First-principles data

Q: What does r2SCAN+rVV10 give for NF3 adsorbed on amorphous InGaZnO4 with 6.9 OH per nm² (coverage 0.86 per nm², reacted: split into NOF (with O from the surface, unbound), F (on Ga and Zn) and F (on Ga), 2 F-N bonds opened) (remark: not checked against measurements; one small patch, and a learned potential made the glass; the surface is metastable, as it has a lower form; other products may be lower)?
A: The reactive adsorption energy from the gas (negative if exothermic) is -4.60 eV.

Q: What does rev-vdW-DF2//r2SCAN+rVV10 give for tBuCOOH adsorbed on amorphous SiO2 with 4.1 Si-CH3 per nm² (coverage 0.69 per nm², reacted: C6H13O2 (with CH3 from the surface, on Si)) (remark: not checked against measurements; one small patch, and a learned potential made the glass; other products may be lower)?
A: The reactive adsorption energy from the gas (negative if exothermic) is -0.92 eV.

Task: estimate the RPBE-D3//r2SCAN+rVV10 result for WCl6(ads) on a-HfO2, OH site density 6.7 /nm² (coverage 0.84 per nm², reacted: split into WCl5 (on Hf and O) and Cl (on Hf), 1 W-Cl bond opened) (remark: not checked against measurements; one small patch, and a learned potential made the glass; other products may be lower).
Answer: reactive adsorption energy from the gas (negative if exothermic) -2.54 eV

Task: estimate the ωB97M-V//r2SCAN+rVV10 result for acetylacetone (enol) adsorbed on fluorinated wurtzite ZnO(10-10), with 11.9 F per nm² (coverage 0.75 per nm², reacted: split into C5H7O2 (on Zn) and H (on O), 1 O-H bond opened) (remark: not checked against measurements; the surface is metastable, as it has a lower form; other products may be lower).
Answer: reactive adsorption energy from the gas (negative if exothermic) -1.44 eV

Q: What does HSE06-D3//r2SCAN+rVV10 give for Si(100)-(2×1) with one F on each dimer atom and adsorbed Si2H6 (coverage 0.85 per nm², reacted: split into SiH4 (unbound) and SiH2F (with F from the surface, on Si), 1 Si-Si and 1 Si-H bonds opened and 1 Si-H bond formed) (remark: not checked against measurements; other products may be lower)?
A: The reactive adsorption energy from the gas (negative if exothermic) is -0.88 eV.

Q: What does HSE06-D3//r2SCAN+rVV10 give for ZnEt2 adsorbed on Ge(100)-(2×1), with one Cl on each dimer atom (coverage 0.78 per nm², reacted: split into ZnC2H5Cl (with Cl from the surface, unbound) and C2H5 (on Ge), 1 Zn-C bond opened) (remark: not checked against measurements; other products may be lower)?
A: The reactive adsorption energy from the gas (negative if exothermic) is -1.72 eV.

Q: What does RPBE give for B2H6 adsorbed on bare Mo(110) (coverage 0.89 per nm², reacted: split into B2H5 (on Mo) and H (on Mo), 2 B-H bonds opened) (remark: the same calculation in r2SCAN+rVV10 missed its lab check)?
A: The reactive adsorption energy from the gas (negative if exothermic) is -2.55 eV.

Task: estimate the RPBE result for H2Se adsorbed on Ru(0001)-(2×2)-O with 0.25 ML O in hcp hollows (coverage 0.99 per nm², reacted: split into SeH (on Ru) and H (on Ru), 1 Se-H bond opened) (remark: not checked against measurements; other products may be lower).
Answer: reactive adsorption energy from the gas (negative if exothermic) -1.16 eV

Q: What does vdW-DF2 give for Rh(111) with adsorbed Si2Cl6 and no other surface species or termination layer (coverage 1.01 per nm², reacted: split into 2 × SiCl2 (on Rh) and 2 × Cl (on Rh), 1 Si-Si and 2 Si-Cl bonds opened) (remark: the same calculation in r2SCAN+rVV10 missed its lab check; other products may be lower)?
A: The reactive adsorption energy from the gas (negative if exothermic) is -3.22 eV.

Q: What does RPBE-D3//r2SCAN+rVV10 give for Ti(NMe2)4 adsorbed on bare anatase TiO2(101) (coverage 0.52 per nm², reacted: split into TiC6H18N3 (on O and Ti) and C2H6N (on Ti), 1 Ti-N bond opened) (remark: not checked against measurements; other products may be lower)?
A: The reactive adsorption energy from the gas (negative if exothermic) is -2.21 eV.

Task: estimate the HSE06-D3//r2SCAN+rVV10 result for Sn(NMe2)4 adsorbed on bare Si0.5Ge0.5(100), with buckled dimers (p(2×2)) (coverage 0.82 per nm², reacted: split into SnC6H18N3 (on Ge and Si) and C2H6N (on Si), 1 Sn-N bond opened) (remark: the same calculation in r2SCAN+rVV10 missed its lab check; one random arrangement of the alloy; other products may be lower).
Answer: reactive adsorption energy from the gas (negative if exothermic) -5.34 eV

Q: What does rev-vdW-DF2 give for SiF4 on bare θ-TaN(0001) with an Ta outermost layer (coverage 1.12 per nm², reacted: split into SiF3 (on Ta) and F (on Ta), 1 Si-F bond opened) (remark: the same calculation in r2SCAN+rVV10 missed its lab check; the surface is metastable, as it has a lower form; other products may be lower)?
A: The reactive adsorption energy from the gas (negative if exothermic) is -2.07 eV.

Task: estimate the vdW-DF2 result for AlEt3 adsorbed on bare W(110) (coverage 0.88 per nm², reacted: split into AlC2H5 (on W) and 2 × C2H5 (on W), 2 Al-C bonds opened) (remark: the same calculation in r2SCAN+rVV10 missed its lab check; counts from the monomer, though the vapour can be largely dimers; other products may be lower).
Answer: reactive adsorption energy from the gas (negative if exothermic) -1.53 eV

Task: estimate the ωB97M-V//r2SCAN+rVV10 result for HCl adsorbed on fluorinated hexagonal La2O3(0001), with 15.0 F per nm² (coverage 0.83 per nm², reacted: split into Cl (on La) and H (on F), 1 Cl-H bond opened) (remark: not checked against measurements; one of several forms of this termination; the surface is metastable, as it has a lower form; other products may be lower).
Answer: reactive adsorption energy from the gas (negative if exothermic) -0.45 eV

Q: What does rev-vdW-DF2 give for SiH2Cl2 adsorbed on bare Cu(100) (coverage 0.99 per nm², reacted: split into SiH2Cl (on Cu) and Cl (on Cu), 1 Si-Cl bond opened) (remark: the same calculation in r2SCAN+rVV10 missed its lab check; other products may be lower)?
A: The reactive adsorption energy from the gas (negative if exothermic) is -1.27 eV.

Q: What does ωB97M-V//r2SCAN+rVV10 give for CF adsorbed on amorphous Al2O3 with 7.2 OH per nm² (coverage 0.90 per nm², reacted: split into C (on O) and F (on Al), 1 C-F bond opened) (remark: not checked against measurements; one small patch, and a learned potential made the glass; the surface is metastable, as it has a lower form; other products may be lower)?
A: The reactive adsorption energy from the gas (negative if exothermic) is -2.19 eV.

Task: estimate the ωB97M-V//r2SCAN+rVV10 result for AlMe3 adsorbed on bare β-Si3N4(0001) (coverage 0.67 per nm², reacted: split into Al (on N) and 3 × CH3 (on Si), 3 Al-C bonds opened) (remark: not checked against measurements; counts from the monomer, though the vapour can be largely dimers; the surface is metastable, as it has a lower form; other products may be lower).
Answer: reactive adsorption energy from the gas (negative if exothermic) -8.38 eV

Task: estimate the r2SCAN+rVV10 result for SiMe3(OEt) adsorbed on bare monoclinic WO3(001) (coverage 0.92 per nm², reacted: split into SiC4H11O (on O) and CH3O (with O from the surface, unbound), 1 Si-C bond opened) (remark: not checked against measurements; electrons probably enter the slab's conduction band, so it's sensitive to the cell and method; other products may be lower).
Answer: reactive adsorption energy from the gas (negative if exothermic) -1.29 eV

Q: What does RPBE give for Co(0001) with adsorbed PH3 and no other surface species or termination layer (coverage 1.19 per nm², reacted: split into PH2 (on Co) and H (on Co), 1 P-H bond opened) (remark: the same calculation in r2SCAN+rVV10 missed its lab check; other products may be lower)?
A: The reactive adsorption energy from the gas (negative if exothermic) is -1.18 eV.

Q: What does ωB97M-V//r2SCAN+rVV10 give for the Si2Cl6 + clean bixbyite Y2O3(111) system (coverage 0.52 per nm², reacted: split into Si2Cl4 (on O) and 2 × Cl (on Y), 2 Si-Cl bonds opened) (remark: not checked against measurements; other products may be lower)?
A: The reactive adsorption energy from the gas (negative if exothermic) is -7.76 eV.

Q: What does rev-vdW-DF2 give for SiH2I2 on an initially clean (111) surface of CoSi2, topmost layers Si-Co-Si (coverage 0.91 per nm², reacted: split into SiH2 (on Co and Si) and 2 × I (on Co and Si), 2 I-Si bonds opened) (remark: not checked against measurements; other products may be lower)?
A: The reactive adsorption energy from the gas (negative if exothermic) is -2.42 eV.

Q: What does r2SCAN+rVV10 give for H2O2 adsorbed on TiN(111), with a full layer of O in the places of the next N, and H on one O in three (coverage 1.08 per nm², reacted: split into 2 × OH (on Ti), 1 O-O bond opened) (remark: not checked against measurements; an idealized termination; other products may be lower)?
A: The reactive adsorption energy from the gas (negative if exothermic) is -5.00 eV.

Task: estimate the r2SCAN+rVV10 result for PhSH adsorbed on bare RuO2(110) (coverage 0.85 per nm², reacted: split into C6H5S (on Ru) and H (on O), 1 S-H bond opened) (remark: this method missed its lab check; the slab's magnetism is unchecked; the slab's magnetism is probably much exaggerated; other products may be lower).
Answer: reactive adsorption energy from the gas (negative if exothermic) -2.96 eV

Task: estimate the r2SCAN+rVV10 result for Ti(0001) with adsorbed H2O and no other surface species or termination layer (coverage 0.84 per nm², reacted: split into O (on Ti) and 2 × H (on Ti), 2 O-H bonds opened) (remark: this method missed its lab check; the slab's magnetism is unchecked; the slab's magnetism is probably much exaggerated; other products may be lower).
Answer: reactive adsorption energy from the gas (negative if exothermic) -5.94 eV

Task: estimate the r2SCAN+rVV10 result for Mo(C6H6)2 adsorbed on bare Cu2O(111) (coverage 0.81 per nm², reacted: split into MoC6H6O (with O from the surface, on O) and C6H6 (on Cu), 6 Mo-C bonds opened) (remark: not checked against measurements; other products may be lower).
Answer: reactive adsorption energy from the gas (negative if exothermic) -2.91 eV